Calculations on a shorted FeCAP made of (001)-oriented Pca21 Hf0.5Zr0.5O2 and Mo(110) electrodes (8 cation planes thick, ordered alloy, bcc Mo strained to fit the film, abrupt single-domain model, polarization counted from cubic fluorite, with Hf in place of all the outermost cations at its top interface, polarized toward the top interface, planes counted from the interface that the polarization points away from) with r²SCAN+rVV10 (remark: not checked against measurements) yield a cation–anion polar displacement along the film normal in cation plane 2 of 0.27 Å, a cation–anion polar displacement along the film normal in cation plane 3 of 0.29 Å, a cation–anion polar displacement along the film normal in cation plane 4 of 0.29 Å, a cation–anion polar displacement along the film normal in cation plane 5 of 0.29 Å, a cation–anion polar displacement along the film normal in cation plane 6 of 0.29 Å and a cation–anion polar displacement along the film normal in cation plane 7 of 0.29 Å.